Calculated properties

rubidium barium tantalum oxide (RbBa₂TaO₅) in Immm, -1.6% equibiaxial strain in (010) / SevenNet-l3i5+D3(BJ) (machine-learned potential) / volume per atom 17.7 Å³ per atom